the gas-phase dissociative ionization e⁻ + WCl5(NEtMe) → WCl5 + NEtMe⁺ (rearranged) + 2 e⁻ was studied in B2GP-PLYP-D3(BJ)//ωB97X-D3(BJ) (remark: not checked against measurements), where its thermochemical threshold energy at 0 K equals 7.74 eV.

the gas-phase dissociative electron attachment e⁻ + SnCl(OEt) → SnCl + OEt⁻ was studied in r2SCAN-D4//ωB97X-D3(BJ) (remark: not checked against measurements), where its thermochemical threshold energy at 0 K equals 1.80 eV.

electron-attachment-induced OH loss from gas-phase SnO(OH) giving SnO⁻ was studied in CCSD(T)//ωB97X-D3(BJ) (remark: not checked against measurements), where its thermochemical threshold energy at 0 K equals 1.13 eV.

the gas-phase dissociative electron attachment e⁻ + SiH(OH) → SiH⁻ + OH was studied in CCSD(T)//ωB97X-D3(BJ) (remark: not checked against measurements), where its thermochemical threshold energy at 0 K equals 3.88 eV.

Within CCSD(T)//ωB97X-D3(BJ), e + Sb(SiH3)3 → SiH3 + Sb(SiH3)2+ + 2e (dissociative ionization, gas phase) (remark: not checked against measurements) is found to have a thermochemical threshold energy at 0 K of 10.45 eV.

the gas-phase dissociative electron attachment e⁻ + InH(NMe2) → In(NMe2)⁻ + H was studied in B2GP-PLYP-D3(BJ)//ωB97X-D3(BJ) (remark: not checked against measurements), where its thermochemical threshold energy at 0 K equals 0.83 eV.

the gas-phase EI fragmentation SbH2(NH2) + e⁻ → [SbH(NH2)]⁺ + H + 2e⁻ was studied in PBE0-D3(BJ)//ωB97X-D3(BJ) (remark: not checked against measurements), where its thermochemical threshold energy at 0 K equals 9.88 eV.

the gas-phase dissociative ionization e⁻ + TaCl4(SMe) → TaCl4⁺ + SMe + 2 e⁻ was studied in r2SCAN-D4//ωB97X-D3(BJ) (remark: not checked against measurements), where its thermochemical threshold energy at 0 K equals 9.82 eV.

the gas-phase ion-pair formation e⁻ + NEtMe → MeN=CH2⁺ + CH3⁻ + e⁻ (parent molecule: ethylmethylaminyl radical) was studied in r2SCAN-D4//ωB97X-D3(BJ) (remark: not checked against measurements), where its thermochemical threshold energy at 0 K equals 9.92 eV.

Within ωB97M-V//ωB97X-D3(BJ), the gas-phase ion-pair formation e⁻ + SnMe3(vinyl) → SnMe2(vinyl)⁺ + CH3⁻ + e⁻ (remark: not checked against measurements) is found to have a thermochemical threshold energy at 0 K of 9.17 eV.

Within ωB97M-V//ωB97X-D3(BJ), electron ionization of gaseous Ru(CO)4(PH3) with neutral loss of Ru(CO)3(PH3) to leave CO⁺ and 2 free electrons (remark: not checked against measurements) is found to have a thermochemical threshold energy at 0 K of 15.54 eV.

the gas-phase dissociative electron attachment e⁻ + Ni(CO)2(CNMe) → Ni(CO)2⁻ + CNMe (CNMe: methyl isocyanide) was studied in ωB97M-V//ωB97X-D3(BJ) (remark: not checked against measurements; the double hybrid and the other functionals disagree), where its thermochemical threshold energy at 0 K equals 0.97 eV.

the gas-phase dissociative ionization e⁻ + Ge(CH2SiMe3)Cl3 → Ge(CH2SiMe3)Cl2 + Cl⁺ + 2 e⁻ was studied in ωB97M-V//ωB97X-D3(BJ) (remark: not checked against measurements), where its thermochemical threshold energy at 0 K equals 16.98 eV.

Within PBE0-D3(BJ)//ωB97X-D3(BJ), the gas-phase dissociative ionization e⁻ + InMe2(NMe3) → InMe2⁺ + NMe3 + 2 e⁻ (remark: not checked against measurements) is found to have a thermochemical threshold energy at 0 K of 6.44 eV.

the gas-phase ion-pair formation e⁻ + SiF3(acac) → SiF3⁻ + acac⁺ (rearranged) + e⁻ (acac: acetylacetonato) was studied in r2SCAN-D4//ωB97X-D3(BJ) (remark: not checked against measurements), where its thermochemical threshold energy at 0 K equals 10.86 eV.

Within ωB97M-V//ωB97X-D3(BJ), the gas-phase ion-pair formation e⁻ + AcOMe → OAc⁻ + CH3⁺ + e⁻ (parent molecule: methyl acetate) (remark: not checked against measurements) is found to have a thermochemical threshold energy at 0 K of 10.28 eV.

Within r2SCAN-D4//ωB97X-D3(BJ), the gas-phase dissociative ionization e⁻ + TiF3Cl → TiF3⁺ + Cl + 2 e⁻ (remark: not checked against measurements) is found to have a thermochemical threshold energy at 0 K of 13.43 eV.

Within PBE0-D3(BJ)//ωB97X-D3(BJ), the gas-phase dissociative ionization e⁻ + TaOI → TaO + I⁺ + 2 e⁻ (remark: not checked against measurements; includes a large, rough spin-orbit shift; a ground state's spin is unsure) is found to have a thermochemical threshold energy at 0 K of 13.52 eV.

Within PBE0-D3(BJ)//ωB97X-D3(BJ), dissociative electron attachment to gas-phase MnOF2 yielding MnOF⁻ + F (remark: not checked against measurements; the double hybrid and the other functionals disagree) is found to have a thermochemical threshold energy at 0 K of 1.76 eV.

the gas-phase dissociative ionization e⁻ + Si(NMe2)3(OiPr) → Si(NMe2)3⁺ + OiPr + 2 e⁻ was studied in ωB97M-V//ωB97X-D3(BJ) (remark: not checked against measurements), where its thermochemical threshold energy at 0 K equals 10.13 eV.

the gas-phase dissociative ionization e⁻ + MeOCH2CH2OMe → CH3OCH2CH2OCH2⁺ (rearranged) + H + 2 e⁻ (parent molecule: 1,2-dimethoxyethane) was studied in PBE0-D3(BJ)//ωB97X-D3(BJ), where its thermochemical threshold energy at 0 K equals 10.13 eV.

the gas-phase dissociative ionization e⁻ + Hf(EtCp) → Hf⁺ + EtCp + 2 e⁻ was studied in PBE0-D3(BJ)//ωB97X-D3(BJ) (remark: not checked against measurements; an atom's spin-orbit lowering may be too small), where its thermochemical threshold energy at 0 K equals 10.80 eV.

Within B2GP-PLYP-D3(BJ)//ωB97X-D3(BJ), the gas-phase dissociative electron attachment e⁻ + Zr(SH)2 → Zr(SH) + SH⁻ (remark: not checked against measurements; a ground state's spin is unsure) is found to have a thermochemical threshold energy at 0 K of 2.02 eV.

the gas-phase dissociative electron attachment e⁻ + Ge(OH)(OiPr) → Ge(OiPr) + OH⁻ was studied in ωB97M-V//ωB97X-D3(BJ) (remark: not checked against measurements), where its thermochemical threshold energy at 0 K equals 2.80 eV.